compound, case, method, remark, mean length of the stretching bonds [Å], Cartesian force constant between the bond's two atoms (along the bond) [eV/Å²]
α-cristobalite SiO2(101) with 4.9 single silanols per nm², "band of the Si-O stretch of OH bonded to Si (the higher in wavenumber of 2 such; one mode per cell) at the reacting site after the step O-SiMe3* + ZrCp(NMe2)3 → O-Zr(C5H5)(NMe2)2* + SiMe3(NMe2) (earlier: SiMe3(NMe2) binds at O-H and loses NMe2 as HNMe2), 1.6 nm² cell", r²SCAN+rVV10, the product may have lower forms, 1.609, 27.7